Sc2InN3 in Immm was studied in PET-OMAD-S (machine-learned potential), where its formation energy equals -1.30 eV/atom.
Within PBEsol, ordered Sc0.25In0.5Ga0.25N in R-3m is found to have a formation energy of -0.42 eV/atom.
Within LDA, MgGeAsP in I2_12_12_1 ((1,1) superlattice) (remark: doubtful: it includes the strain energy of another functional's geometry) is found to have a formation energy of -0.27 eV/atom.
Within PBE, ordered Hf0.25Zr0.25Ti0.5Ge in Pmm2 ((1,1) superlattice) is found to have a density of 7.670 g/cm³, a mean distance to the nearest neighbour of 2.665 Å, a lattice constant a of 3.853 Å, a lattice constant b of 7.542 Å, a lattice constant c of 4.887 Å and a mean distance from Hf to its 12 nearest neighbours of 3.008 Å.
Within LDA, ordered Mg0.5Zn0.5O in P4/mmm is found to have a lattice constant a of 2.970 Å, a lattice constant c of 4.190 Å, a density of 5.469 g/cm³, a mean distance to the nearest neighbour of 2.095 Å and a mean distance from Mg to its 6 nearest neighbours of 2.098 Å.
ordered In0.5Ga0.5P0.5As0.5 in P-4m2 ((2,2) superlattice) was studied in r2SCAN, where its elastic Debye temperature equals 322.5 K.
Mn2NiCuBi2 in P-4m2 was studied in SevenNet-0 (machine-learned potential), where its shear modulus (Hill average) equals 21.15 GPa, its Young's modulus (Hill average) equals 58.48 GPa, its elastic constant C11 equals 112.3 GPa, its elastic constant C12 equals 69.34 GPa, its elastic constant C13 equals 67.96 GPa and its elastic constant C33 equals 113.0 GPa.
Within PBE, rock-salt MgSe is found to have a lattice constant a of 5.504 Å, a density of 4.114 g/cm³, a mean distance to the nearest neighbour of 2.752 Å and a mean distance from Se to its 6 nearest neighbours of 2.752 Å. Measurements on MgSe (Fm-3m) find a = 5.462 Å (rock salt) and a density of 4.2 g/cm³ (rock salt).
ordered Ti2Al0.5Ga0.5C in P-6m2 ((1,1) superlattice) was studied in PBEsol, where its volume equals 13.5 Å³/atom.
Within PBE, ordered GaP0.5As0.5 in Pmn2_1 is found to have a volume of 22.2 Å³/atom.
TaInSeS in Pmm2 ((1,1) superlattice) was studied in rSCAN (remark: doubtful: it includes the strain energy of another functional's geometry), where its formation energy equals -0.89 eV/atom.
La2MnCoGe2 in P-4m2 was studied in SevenNet-l3i5 (machine-learned potential), where its formation energy equals -0.57 eV/atom.